DFT results

When Fe₂TlTe₃ (Cmcm) (parallel spin alignment) is calculated with AM05, the net magnetic moment μ is 0.59 μ_B/atom.
When Fe₅CoAl₂ (Pbam) (lattice fixed to that of Fe₅CoGa₂) is calculated with LAK, the net magnetic moment μ is 1.83 μ_B/atom.
We ran HSE06 on LaRh₂O₆ (P3̄1m) (-1.2% isotropic strain within the (101̄0) plane) and found that its net magnetic moment μ is 0.33 μ_B/atom.
We ran PBEsol on LiNi5 (Cmmm) and found that its net magnetic moment μ is 0.42 μ_B/atom.
When MnPtNi₂N (P4/mmm) (↑↑↓ spin order) is calculated with PBEsol, the net magnetic moment μ is 0.27 μ_B/atom.
We ran PBEsol on CsScMnI₆ (P312) (-3% isotropic strain within the (0001) plane) and found that its net magnetic moment μ is 0.56 μ_B/atom.
When VCo₄Ga₃ (Cmmm) (Cmmm chemical order, 33% hetero-pairs) is calculated with PBEsol, the net magnetic moment μ is 0.25 μ_B/atom.
We ran r2SCAN on TiMnTe₄ (C2/m) and found that its net magnetic moment μ is 0.56 μ_B/atom.
When CsRb₂MnO₄ (I4̄2m) (external pressure of 1.5 GPa) is calculated with AM05, the net magnetic moment μ is 0.25 μ_B/atom.
When Ba2FeTaO6 (P4/mmm) (on the lattice of Sr2FeTaO6) is calculated with PBEsol, the net magnetic moment μ is 0.36 μ_B/atom.
We ran PBEsol on CsTlRuBr6 (P42/mmc) and found that its net magnetic moment μ is 0.22 μ_B/atom.
When CoRhNiAg (Cmm2) is calculated with PBEsol, the net magnetic moment μ is 0.76 μ_B/atom.
When Zr3V2Se10 (C2/m) is calculated with r²SCAN+D3(BJ), the net magnetic moment μ is 0.15 μ_B/atom.
When V₃IrGaTe₈ (R3m) is calculated with PBEsol, the net magnetic moment μ is 0.12 μ_B/atom.
We ran CAM-B3LYP on Cs₂NaMnH₆ (P3̄m1) (120° spin-spiral state) and found that its net magnetic moment μ is 0.00 μ_B/atom.
When Mn₄Co₈SnPb₃ (Pm3̄m) ([001] axis strained uniaxially by -1.6%) is calculated with r2SCAN, the net magnetic moment μ is 1.33 μ_B/atom.
We ran HSE06 on VMnPt4Al2 (P4mm) (+0.75% shear strain between [100] and [001]) and found that its net magnetic moment μ is 0.00 μ_B/atom.
When CuNiO₂ (C2/m) (↑↑↓ spin order) is calculated with LDA+U, the net magnetic moment μ is 0.09 μ_B/atom.
When ScCoF₆ (R3̄) (lattice fixed to that of TlCoF₆) is calculated with PBEsol, the net magnetic moment μ is 0.50 μ_B/atom.
When BaV₃O₈ (C2/m) (+2% isotropic strain within the (001) plane) is calculated with HSE06, the net magnetic moment μ is 0.08 μ_B/atom.
When VS (vanadium monosulfide) (P6₃mc) (AFM ↑↓↑↓) is calculated with PBEsol, the net magnetic moment μ is 0.00 μ_B/atom.
When CrNi₂Al (Pm3̄m) is calculated with r2SCAN (remark: not the ground state), the net magnetic moment μ is 1.01 μ_B/atom.
We ran PBEsol on K₂H₄FeS₂O₁₀ (P1̄) and found that its net magnetic moment μ is 0.21 μ_B/atom.
When CrFe₅Tl₂ (I4/mmm) is calculated with LDA, the net magnetic moment μ is 1.28 μ_B/atom.